formula  symmetry  theory  computed VBM–CBM gap [eV]
Cd2SnPbGe2P2As2  P1  LDA  0.00